DFT-r2SCAN predicts that sodium lanthanum titanate (space group #31) has a distance to the next valence band of 0.00 eV.
DFT-r2SCAN gives Bi6O5F8 (space group #1) a distance to the next valence band of 0.09 eV.
DFT-r2SCAN gives Ag2Sc2TiS6 (space group P-31m) a distance to the next valence band of 0.00 eV.
DFT-r2SCAN gives BiCO3F (space group #189) a distance to the next valence band of 0.00 eV.
r2SCAN+rVV10 gives the lanthanum bismuth selenide LaBiSe3 (space group #11) a distance to the next valence band of 0.50 eV.
DFT-r2SCAN gives barium tellurite (space group #62) a distance to the next valence band of 0.09 eV.
DFT-r2SCAN predicts that Pb2ZrTiO6 (space group Pm) has a distance to the next valence band of 0.00 eV.
DFT-r2SCAN predicts that intermetallic CsRbZnSn (space group #11) has a distance to the next valence band of 0.53 eV.